First-principles data

clean GaN (10-10) facet, reaction B(C2H5)3(g) → B(C2H5)2* + C2H5* (dissociative adsorption; B(C2H5)2 goes to the N atom and C2H5 to the Ga atom) at two top atoms that face each other across a trough (bare Ga and bare N), surface supercell of 1.32 nm² by r²SCAN+rVV10 => TS distance between the B and N atoms that become bonded 1.59 angstrom, TS distance between the C and Ga atoms that become bonded 2.19 angstrom, TS bond length of the B–C bond that is cleaved 2.00 angstrom, lower bound on the magnitude of the imaginary frequency at the transition state 355 cm-1
hydroxylated monoclinic HfO2(-111), with 2.3 terminal OH and 2.3 bridging OH per nm², C atom (in C7H12NOZr; bonded to H, 2 C and Zr; one of 5 alike) of the adsorbed product of the step O-Zr(C5H5)(NMe2)2* + H2O → O-Zr(C5H5)(NMe2)(OH)* + HNMe2 (earlier: ZrCp(NMe2)3 binds at O-H and loses NMe2 as HNMe2), coverage 0.76 per nm² by r²SCAN ΔSCF on r²SCAN+rVV10 geometries (remark: not checked against measurements; the product may have lower forms) => C 1s CLS vs. gaseous ZrCp(NMe2)3 (C bonded to H, 2 C and Zr) 0.04 eV, initial-state part of the C 1s shift (relative to C bonded to H, 2 C and Zr in gaseous ZrCp(NMe2)3) 0.82 eV, final-state (screening) part of the C 1s shift (relative to C bonded to H, 2 C and Zr in gaseous ZrCp(NMe2)3) -0.78 eV
α-quartz SiO2 in P3221, C on Si's site next to Hf on Si's site, charge +1, spin 1/2, about C1 symmetry, nucleus: O with 2 Si at 1.60 to 1.62 Å, 2.52 Å from the atom with the most spin by PBEsol on HSE06 geometries => Fermi contact hyperfine coupling a_iso of ¹⁷O -0.66 MHz, ¹⁷O anisotropic HFCC A_aniso (A∥ = A_iso + 2A_aniso) -19.4 MHz, quadrupolar coupling constant χ of oxygen-17 -4.21 MHz, net spin within the atom's Voronoi cell 0.115 electrons